Computed values

Task: estimate the r2SCAN on HSE06 geometries result for N-site C (C_N) in β-trisilicon tetranitride (charge 0, spin 1/2, on the N site with 3 Si at a mean 1.73 Å, about C3h symmetry, nucleus: N with 3 Si at 1.73 to 1.74 Å, 2.88 Å from the atom with the most spin, mean of 6 alike).
Answer: quadrupole coupling eQVzz/h of ¹⁴N -2.22 MHz and net spin on the atom (in its Voronoi cell) 0.013 electrons